Simulation summary

transition-state theory on r²SCAN+rVV10 predicts that the reaction [C4H10O3Si]H* + MoO2Cl2 → [C4H10O3Si]MoO2Cl* + HCl at a full inhibitor layer of butyltrihydroxysilane (bound by Si(nBu)(OH)3 + NH2* → SiC4H11O3* + NH3; 3.4 per nm²), less one molecule per cell, on amorphous Si3N4 with 4.3 NH2 and 4.3 NH per nm² (1.16 nm² cell, gas at 10 Pa) (remark: not checked against measurements; its edge-sharing tetrahedra may be unusually reactive; one patch of a glass that a learned potential made; the reference layer relaxed to a lower form; the slab has a lower form; with estimated vibrations) has a log10 of the prefactor of the reaction from the adsorbed state in s⁻¹ (400 °C) of 13.2 and a log10 of the rate constant of the reaction from the adsorbed state in s⁻¹ (400 °C) of 4.9.

transition-state theory on r²SCAN+rVV10 gives the reaction [C4H9O3P]H* + Mo(NtBu)2(NMe2)2 → [C4H9O3P]Mo(NtBu)2(NMe2)* + HNMe2 (Mo(NtBu)2(NMe2)2 = bis(tert-butylimido)bis(dimethylamido)molybdenum) at a full inhibitor layer of butylphosphonic acid (bound by BuPO3H2 → PC4H10O3* + ½ H2; 5.6 per nm²) on bare TiN(100) (1.78 nm² cell, gas at 10 Pa) (remark: not checked against measurements; from a constrained structure, not a true saddle; its electronic state is in doubt; with estimated vibrations) a log10 of the prefactor of the reaction from the adsorbed state in s⁻¹ (250 °C) of 8.6 and a log10 of the rate constant of the reaction from the adsorbed state in s⁻¹ (250 °C) of -78.5.

transition-state theory on r²SCAN+rVV10 predicts that the reaction [C5H4N]* + Ru(tmm)(CO)3 → [C5H4N]Ru(tmm)(CO)2* + CO (Ru(tmm)(CO)3 = tricarbonyl(trimethylenemethane)ruthenium) at a full inhibitor layer of pyridine (bound by pyridine → C5H4N* + ½ H2; 4.6 per nm²) on bare molybdenum(110) (supercell area 1.54 nm², p<sub>gas</sub> = 10 Pa) (remark: not checked against measurements; from a constrained structure, not a true saddle; with estimated vibrations) has a log10 of the prefactor of the reaction from the adsorbed state in s⁻¹ (250 °C) of 10.8 and a log10 of the rate constant of the reaction from the adsorbed state in s⁻¹ (250 °C) of -31.5.

transition-state theory on r²SCAN+rVV10 predicts that the reaction Hf(NMe2)4 → Hf(NMe2)3* + NMe2* (Hf(NMe2)4 = tetrakis(dimethylamido)hafnium) at a full inhibitor layer of diethyl sulfide (bound by Et2S → C2H5S* + C2H5*; 2.7 per nm²) on bare tungsten(110) (supercell area 1.48 nm², p<sub>gas</sub> = 10 Pa) (remark: not checked against measurements; the inhibitors move aside, over an unknown barrier; with estimated vibrations) has a log10 of the prefactor of the reaction from the adsorbed state in s⁻¹ (250 °C) of 8.2 and a log10 of the rate constant of the reaction from the adsorbed state in s⁻¹ (250 °C) of -15.1.

transition-state theory on r²SCAN+rVV10 predicts that the reaction [CH3O3S]* + HfCp(NMe2)3 → NMe2* + [CH3O3S]Hf(C5H5)(NMe2)2 (HfCp(NMe2)3 = (cyclopentadienyl)tris(dimethylamido)hafnium) at a full inhibitor layer of methanesulfonic acid (bound by MeSO3H → CH3SO3* + ½ H2; 5.4 per nm²) on bare copper(111) (supercell area 1.48 nm², p<sub>gas</sub> = 10 Pa) (remark: not checked against measurements; a surface atom is drawn up, over an unknown barrier; an inhibitor lifts off the surface, over an unknown barrier; from a constrained structure, not a true saddle; the reference layer relaxed to a lower form; with estimated vibrations) has a log10 of the prefactor of the reaction from the adsorbed state in s⁻¹ (250 °C) of 12.7 and a log10 of the rate constant of the reaction from the adsorbed state in s⁻¹ (250 °C) of -5.8.

transition-state theory on r²SCAN+rVV10 gives the reaction [C2H3O2]* + Ru(EtCp)(dmpd) → dmpd* + [C2H3O2]Ru(EtCp) (Ru(EtCp)(dmpd) = (2,4-dimethylpentadienyl)(ethylcyclopentadienyl)ruthenium) at a full inhibitor layer of acetic acid (bound by AcOH + OH* → C2H3O2* + H2O; 0.7 per nm²) on methylated amorphous SiO2 (a model of SiOCH), with 2.8 Si-CH3 and 1.4 OH per nm² (1.45 nm² cell, gas at 10 Pa) (remark: not checked against measurements; a higher saddle may lie on the way; from a constrained structure, not a true saddle; one patch of a glass that a learned potential made; the slab may have a lower form; with estimated vibrations) a log10 of the prefactor of the reaction from the adsorbed state in s⁻¹ (250 °C) of 13.1 and a log10 of the rate constant of the reaction from the adsorbed state in s⁻¹ (250 °C) of -25.5.

transition-state theory on r²SCAN+rVV10 predicts that the reaction O-H* + Si(nBu)(OH)3 → O-Si(nBu)(OH)2* + H2O (Si(nBu)(OH)3 = butyltrihydroxysilane) on a-Al<sub>2</sub>O<sub>3</sub> slab with 7.2 surface OH per nm² (supercell area 1.11 nm², p<sub>gas</sub> = 10 Pa) (remark: this method missed its lab check on sticking probabilities; a lower path may exist; one patch of a glass that a learned potential made; the saddle covers only part of the step; the slab has a lower form; with estimated vibrations) has a log10 of the prefactor of the reaction from the adsorbed state in s⁻¹ (250 °C) of 12.3 and a log10 of the rate constant of the reaction from the adsorbed state in s⁻¹ (250 °C) of 1.6.

transition-state theory on r²SCAN+rVV10 predicts that the reaction O-[C6H11]* + MoCl5 → O-MoCl4* + [C6H11]Cl at a full inhibitor layer of 3-hexyne (bound by hexyne + H* → C6H11*; 2.7 per nm²) on amorphous TiO2 with 4.1 OH per nm² (1.46 nm² cell, gas at 10 Pa) (remark: not checked against measurements; an unconfirmed saddle; one patch of a glass that a learned potential made; with estimated vibrations) has a log10 of the prefactor of the reaction from the adsorbed state in s⁻¹ (400 °C) of 13.2 and a log10 of the rate constant of the reaction from the adsorbed state in s⁻¹ (400 °C) of 3.1.

transition-state theory on r²SCAN+rVV10 predicts that the reaction MoO2Cl2 → MoO2Cl* + Cl* at a full inhibitor layer of butanethiol (bound by BuSH + OH* → C4H9S* + H2O; 3.3 per nm²) on a-HfO<sub>2</sub> slab with 6.7 surface OH per nm² (supercell area 1.19 nm², p<sub>gas</sub> = 10 Pa) (remark: not checked against measurements; from a constrained structure, not a true saddle; one patch of a glass that a learned potential made; with estimated vibrations) has a log10 of the prefactor of the reaction from the adsorbed state in s⁻¹ (400 °C) of 13.2 and a log10 of the rate constant of the reaction from the adsorbed state in s⁻¹ (400 °C) of 9.0.

transition-state theory on r²SCAN+rVV10 predicts that the reaction SiH4 → SiH3* + H* (opening one of the surface's Si-Si bonds) on Si(110) surface with each topmost Si atom capped by one hydrogen atom (supercell area 1.25 nm², p<sub>gas</sub> = 10 Pa) (remark: this method missed its lab check on sticking probabilities; with estimated vibrations) has a log10 of the prefactor of the reaction from the adsorbed state in s⁻¹ (250 °C) of 11.2 and a log10 of the rate constant of the reaction from the adsorbed state in s⁻¹ (250 °C) of -12.9.

transition-state theory on r²SCAN+rVV10 predicts that the reaction SiMe2(NMe2)2 → SiMe2(NMe2)* + NMe2* (SiMe2(NMe2)2 = bis(dimethylamino)dimethylsilane) on bare platinum(111) (supercell area 1.07 nm², p<sub>gas</sub> = 10 Pa) (remark: this method missed its lab check on sticking probabilities; its electronic state is in doubt; with estimated vibrations) has a log10 of the prefactor of the reaction from the adsorbed state in s⁻¹ (250 °C) of 12.4 and a log10 of the rate constant of the reaction from the adsorbed state in s⁻¹ (250 °C) of 3.2.

transition-state theory on r²SCAN+rVV10 predicts that the reaction [C2H3O2]* + Hf(NO3)4 → NO3* + [C2H3O2]Hf(NO3)3* at a full inhibitor layer of acetic acid (bound by AcOH → C2H3O2* + ½ H2; 7.6 per nm²) on bare ruthenium(0001) (supercell area 1.57 nm², p<sub>gas</sub> = 10 Pa) (remark: not checked against measurements; an inhibitor lifts off the surface, over an unknown barrier; an unconfirmed saddle; the adsorbed precursor is ionized, so this holds only at about one per cell; with estimated vibrations) has a log10 of the prefactor of the reaction from the adsorbed state in s⁻¹ (250 °C) of 12.0 and a log10 of the rate constant of the reaction from the adsorbed state in s⁻¹ (250 °C) of 6.0.

transition-state theory on r²SCAN+rVV10 gives the reaction PCl3 → PCl2* + Cl* on H-terminated Ge(100)-(2×1), one H per surface dimer atom (supercell area 1.28 nm², p<sub>gas</sub> = 10 Pa) (remark: this method missed its lab check on sticking probabilities; a lower path may exist; a structure isn't fully relaxed; other bonds change too; the saddle may be that of another motion; with estimated vibrations) a log10 of the prefactor of the reaction from the adsorbed state in s⁻¹ (250 °C) of 12.8 and a log10 of the rate constant of the reaction from the adsorbed state in s⁻¹ (250 °C) of -7.3.

transition-state theory on r²SCAN+rVV10 predicts that the reaction Ru(C6H6)(chd) → Ru(C6H6)* + chd (Ru(C6H6)(chd) = (benzene)(1,3-cyclohexadiene)ruthenium) on amorphous MoO3 with 4.1 OH per nm² (a model of molybdenum's native oxide) (1.46 nm² cell, gas at 10 Pa) (remark: this method missed its lab check on sticking probabilities; a lower path may exist; an upper limit; from a constrained structure, not a true saddle; one patch of a glass that a learned potential made; with estimated vibrations) has a log10 of the prefactor of the reaction from the adsorbed state in s⁻¹ (250 °C) of 12.5 and a log10 of the rate constant of the reaction from the adsorbed state in s⁻¹ (250 °C) of -6.4.